compound & symmetry & system & theory & remark & result \\
\hline
monoclinic NaCu₄O(PO₄)₂Cl & P2₁/c & - & r²SCAN+U & - & volume 12.4 Å³ per atom \\
cubic Fe₂IrGe & F4̄3m & 193Ir Mössbauer spectroscopy & r2SCAN & - & isomer shift against Ir metal (Ir) -0.05 mm/s; quadrupole splitting (Ir) 0.00 mm/s \\
K3Mg2ZnF9 & P-3m1 & - & r2SCAN & - & formation energy -3.33 eV per atom \\
orthorhombic Ta₄VFe₃ & Pmmm & - & r2SCAN & - & elastic constant (C44) 93.3 GPa; elastic constant (C55) 60.4 GPa; elastic constant (C66) 63.0 GPa \\
La4Ni3O8 & I4/mmm & - & r²SCAN+U shifted to the HSE06 gap & - & refractive index at long wavelengths 2.46; electronic permittivity 6.06; refractive index at 589 nm 1.75; birefringence at long wavelengths 0.519; birefringence at 589 nm 2.538; onset of direct absorption at 1 per μm 1.75 eV \\
tetragonal BaIrInGe & P4/nmm & - & r2SCAN & - & nearest neighbours (Ir–Ge) 2.47 Å; nearest neighbours (In–In) 2.97 Å; nearest neighbours (Ba–Ge) 3.39 Å \\
monoclinic Ag₂Co₂US₆ & C2/m & - & r2SCAN & - & states at the Fermi level 0.17 per eV per atom \\
orthorhombic BaPb₃Te₄ & Cmmm & - & r²SCAN shifted to the HSE06 gap+SOC & - & refractive index at 589 nm (along a) 4.54; refractive index at 589 nm (along b) 4.82; refractive index at 589 nm (along c) 4.46 \\
NpS2Cl2 & C2/m & - & r²SCAN+rVV10 & - & elastic constant (C46) -0.9 GPa \\
rhombohedral SrNi₂TeO₆ & R3 & - & r²SCAN+U & - & electrons per atom (filled shells, O 2p) 5.1; band centre from the valence band top (filled shells, O 2p) -2.60 eV \\
orthorhombic Nd(SeO₃)Cl & Pnma & - & r²SCAN shifted to the HSE06 gap & 4f levels left out & onset of direct absorption at 1 per μm 5.77 eV; computed onset above band gap 0.10 eV; onset of direct absorption at 10 per μm 6.05 eV; direct absorption at 589 nm 0.00 per μm; efficiency of an ideal solar cell 0.5 μm thick by direct absorption 0.0 % \\
tetragonal (NH₄)₃KCu₂Cl₈·4H₂O & P4̄ & - & r²SCAN+U+rVV10 & - & energy above hull 3 meV/atom; density 2.19 g/cm³ \\